| Compound | System | Theory | Remark | Result |
|---|---|---|---|---|
| the first transition state in the aqueous cleavage of the Si-O bond of Si(OH)F2-OSiH3 (a cluster model of SiO2) by F⁻ | no further explicit waters, etchant at 1 mol/L, associative path; at this point: Si-F forms and H transfer | B3LYP-D4/C-PCM | - | length of the Si–O bond to the leaving group 1.611 angstrom; imaginary-mode frequency νi (magnitude) 158 cm^-1; forming Si–F bond distance 2.514 angstrom; ∠(forming bond, bond to LG) 79 deg |
| (101) surface of α-cristobalite SiO2 with a single-silanol density of 4.9 nm⁻² | Cl atom (in AlCl3; bonded to Al; one of 6 alike) of reacted Al2Cl6 (split into 2 × AlCl3 (on O)), coverage 0.61 per nm² | r2SCAN ΔSCF on r2SCAN+rVV10 geometries | not checked against measurements; other products may be lower | Cl 2p3/2 binding energy minus that of Cl bonded to Al in gaseous Al2Cl6 -1.38 eV; initial-state contribution to the Cl 2p3/2 core-level shift relative to Cl bonded to Al in gas-phase Al2Cl6 -0.80 eV; Cl 2p3/2 BE shift due to final-state effects, referenced to Cl bound to Al in Al2Cl6 vapor -0.58 eV |
| bare Ru(0001) slab | reaction [C6H6N]* + Hf(MeCp)2Me(OMe) → Me* + [C6H6N]Hf(MeCp)2(OMe)* (Hf(MeCp)2Me(OMe) = methoxo(methyl)bis(methylcyclopentadienyl)hafnium) at a full inhibitor layer of aniline (bound by aniline → C6H6N* + ½ H2; 1.9 per nm²), 1.57 nm² cell, gas at 10 Pa | transition-state theory on optB88-vdW//r2SCAN+rVV10 | not checked against measurements; the product can fall back, so it assumes a further step that takes 1 s; with estimated vibrations | log10(net TOF / s⁻¹) at 150 °C, without competing reactions 1.9; log10(net TOF / s⁻¹) at 250 °C, without competing reactions -1.4; log10(net TOF / s⁻¹) at 350 °C, without competing reactions -4.0 |
| 4H-SiC | W_C, 4H polytype, hexagonal (h) C site, neutral, W relaxed off the site, like an interstitial beside a vacancy, averaged over directions | HSE06 (partly with r2SCAN force constants) + T-matrix and Boltzmann transport | the same calculation in r2SCAN missed its lab check; rough, as it's largely extrapolated to long waves; from a small supercell, whose images affect the defect strongly | kL (300 K, defect conc. 1e21 cm⁻³) 31.3 W/(m·K) |
| β-Si3N4(10-10) with 6.8 HF/nm² adsorbed on the bare surface | removal of one surface atom as NH3(g), 1.32 nm² cell | RPBE//r2SCAN+rVV10 | not checked against measurements; a rebuilt layer, which a real surface needn't reach; an upper bound | energy required for removal at the least strongly held site found, any ligands being taken from the surface 0.23 eV |
| neutral Ga atom interacting with a neutral Bi atom in vacuum | lowest electronic state found | scalar-relativistic r2SCAN | - | E_HOMO at R = 2.4 Å -4.74 eV |
| low-k organosilicate glass (SiCOH) with a 1:3 CH3:Si ratio (Si30C10O55H30 supercell) | reaction Si-O + HF → Si-F + H-O of one molecule with one Si-O bond, at one 1.61 Å bond picked as typical, with the attacked Si bonded to 4 O, and the leaving O to 2 Si at an angle of 132° to the bond | rev-vdW-DF2 on r2SCAN+rVV10 geometries | not checked against measurements; the glass is a bond-switching model | relative energy ΔE of the reactant complex (free gas + empty glass = 0) -0.39 eV |
| fifth intermediate in the aqueous cleavage of the Si-O bond of Si(NH2)3-OSiH3 (a cluster model of silicon oxynitride) by HF with H3O⁺ | 3 further explicit waters, etchant at 1 mol/L, its parts already together, associative path; at this point: adduct | ωB97M-V/SMD//B3LYP-D4 | - | Wiberg bond index of the Si–O bond to the leaving group 0.39; q_IAO(central Si) 1.80 e; partial charge on the leaving oxygen from intrinsic atomic orbital analysis -0.84 e; Wiberg bond order of the new Si–F bond 0.49 |
| AlN in the NaCl (B1) structure containing 4.17% calcium and 4.17% titanium on the metal sites | stress-free, one quasi-random Al44Ca2Ti2N48 cell | DFT (LDA) | not checked against measurements | cell parameter a 4.059 angstrom |
| InGaZnO4 in a low-density amorphous state at 5.53 g/cm³ | Ga atom (bonded to 4 O; 3.40 Å from the defect) at an O vacancy holding one H (charge -1; as H on metal; the missing O was bonded to 1 In, 1 Ga and 2 Zn; nearest metals Ga at 1.9 Å, Zn at 2.0 Å, In at 2.2 Å, Zn at 2.7 Å and Ga at 3.5 Å) | DFT-r2SCAN | not checked against measurements; a learned potential made the glass; it may ionize in a larger cell; metals trap two of the electrons, and in HSE06 such forms are almost never as stable as charge +1; without the cell's charged background, about 0.2 eV higher per unit of positive charge; with the core hole its sign may differ | Ga 1s binding energy shift in the initial-state approximation, relative to the Ga mean in the pristine film 0.40 eV; defect-induced initial-state shift in the Ga 1s binding energy of the same atom 0.20 eV |
| NH3* + O* → NH2* + OH* on Si-terminated NbSi2(10-12) | - | optB88-vdW//rev-vdW-DF2 | not checked against measurements; the surface itself rearranges | reaction energy with each species adsorbed separately -0.08 eV |
| dimerized Si(100)-(2×1) surface saturated with one H atom per dimer atom | reaction Si-H* + Hf(MeCp)2Me2 → Si-Hf(MeCp)2Me* + CH4 (Hf(MeCp)2Me2 = dimethylbis(methylcyclopentadienyl)hafnium), 1.18 nm² cell | r2SCAN+rVV10 | - | dTS(H–C) of the bond formed in the reaction 1.54 angstrom; dTS(Hf–Si) of the bond formed in the reaction 3.20 angstrom; Si–H separation at the saddle point for the bond that breaks 1.75 angstrom; Hf–C separation at the saddle point for the bond that breaks 2.47 angstrom; lower bound on the imaginary frequency of the transition state 864 cm^-1; ZPE correction to the transition-state energy, relative to the separated reactants 0.05 eV |
| pristine (100) surface of TiN | reaction MoOF4 → MoF4* + O*, 1.16 nm² cell | optB88-vdW//r2SCAN+rVV10 | r2SCAN+rVV10 missed its lab check on barriers | activation barrier from the adsorbed state 1.96 eV; ETS − E(separated reactants) -2.51 eV |
| amorphous Si4O5N2 | reaction Si-O + NH3 → Si-NH2 + H-O of one molecule with one Si-O bond, at one 1.61 Å bond picked as typical, with the attacked Si bonded to 3 O and 1 N, and the leaving O to 2 Si at an angle of 149° to the bond, with the molecule beside it, before it reacts | r2SCAN+rVV10 | a learned potential made the glass | atoms-in-molecules (AIM) charge on the Si undergoing attack 3.24 e; Bader charge of the leaving oxygen -1.64 e; net Bader charge on the reacting molecule's N -1.22 e; net atomic charge of the transferred H from Bader analysis 0.40 e |
| Au(111) with 0.9 Cl/nm² on the terrace | etch step *AuCl + *Cl → AuCl2(g) (the Au is an adatom, and takes Cl from the terrace), 1.16 nm² cell | r2SCAN+rVV10 | not checked against measurements; the saddle may be that of another motion | energy barrier 0.16 eV; reverse activation barrier relative to the adsorbed products 0.59 eV |
| the reaction BH* → B* + H* on Co(0001) | - | r2SCAN+rVV10//rev-vdW-DF2 | not checked against measurements | reaction energy with each species adsorbed separately 0.33 eV |
| a-In–Ga–Zn–O with cation ratio In:Ga:Zn = 5:1:6 | O atom (bonded to 4 In; 3.44 Å from the defect) at an O vacancy holding one H (charge -1; as H on metal; the missing O was bonded to 3 In; nearest metals In at 1.9 Å, In at 2.2 Å, In at 2.4 Å, In at 2.5 Å and Ga at 3.6 Å) | DFT-r2SCAN | not checked against measurements; a learned potential made the glass; it may ionize in a larger cell; metals trap two of the electrons, and in HSE06 such forms are almost never as stable as charge +1; includes a lasting rearrangement of the glass; without the cell's charged background, about 0.2 eV higher per unit of positive charge; with the core hole its sign may differ | O 1s binding energy shift in the initial-state approximation, relative to the O mean in the pristine film 0.43 eV; defect-induced initial-state shift in the O 1s binding energy of the same atom -0.23 eV |
| O-site vacancy in 2:1 In:Ga amorphous oxide (cation atomic ratio) | mean over 5 sites with 4 In around the O site, Fermi level at the conduction band minimum, against ½O2 | DFT-HSE06 | a learned potential made the glass; not checked against measurements; some of its traps are shallow in r2SCAN, and may ionise in a larger cell | defect formation energy, q = 0 3.39 eV |
| the reaction CHOH* → COH* + H* on Sc/Si-terminated ScSi(010) (axes c < a < b) | - | harmonic transition-state theory on r2SCAN+rVV10//rev-vdW-DF2 | the same calculation in rev-vdW-DF2 missed its lab check on barriers; the program warned about an electronic state | log10 of the reverse rate coefficient in s⁻¹ per surface site at 300 °C, for unit coverages of the reacting species 4.5 |
| amorphous HfO2 surface with an OH density of 6.7 nm⁻² | reaction OH* + Hthd → thd* + H2O (Hthd = 2,2,6,6-tetramethyl-3,5-heptanedione (enol)), 2.39 nm² cell, gas at 10 Pa | transition-state theory on optB88-vdW//r2SCAN+rVV10 | r2SCAN+rVV10 missed its lab check on sticking probabilities; no saddle was found; one patch of a glass that a learned potential made; other bonds change too; with estimated vibrations | log10(net TOF / s⁻¹) at 150 °C, without competing reactions 3.6; log10(net TOF / s⁻¹) at 250 °C, without competing reactions 4.2; log10(net TOF / s⁻¹) at 350 °C, without competing reactions 4.2; log10(net TOF / s⁻¹) at 450 °C, without competing reactions 4.1 |
| AlN | nearest-neighbor H_i–V_Al pair, charge -1, spin 1/2, about Cs symmetry, nucleus: Al with 4 N at 1.89 to 1.91 Å, 2.8 Å from the atom with the most spin | DD-PBE0 on HSE06 geometries | the isotropic part lacks core polarization | ²⁷Al isotropic hyperfine coupling constant 3.74 MHz; axial hyperfine coupling constant b of ²⁷Al with A∥ = a + 2b 0.36 MHz |
| gaseous HC3N⁺ | doublet, cation of: cyanoacetylene | ωB97X-D3(BJ) | - | ZPE correction 0.714 eV; smallest harmonic wavenumber 206 cm^-1; highest vibrational frequency in the harmonic approximation 3340 cm^-1 |
| hydroxylated monoclinic ZrO2(-111), with 4.5 bridging OH per nm² | H2O adsorbed on a full inhibitor layer of butanal (bound by butanal + H* → C4H9O*; 3.0 per nm²), 1.33 nm² cell | transition-state theory on optB88-vdW//r2SCAN+rVV10 | r2SCAN+rVV10 missed its lab check on layers' densities and losses | Arrhenius activation energy for molecular desorption (250 °C) 1.14 eV; log10 of the molecular desorption rate constant in s⁻¹ at 150 °C 3.3; log10 of the molecular desorption rate constant in s⁻¹ at 250 °C 5.9; log10 of the molecular desorption rate constant in s⁻¹ at 350 °C 7.6; log10 of the molecular desorption rate constant in s⁻¹ at 450 °C 8.9 |
| H2S adsorbed on hydroxylated rutile SnO2(110), with 4.7 terminal OH and 4.7 bridging OH per nm² | coverage 0.78 per nm², intact | r2SCAN+rVV10 | - | length of the shortest S-H···O H-bond, measured from the adsorbate H atom to the acceptor 2.07 angstrom; largest change in d(S–H) from the free to the adsorbed molecule 0.014 angstrom |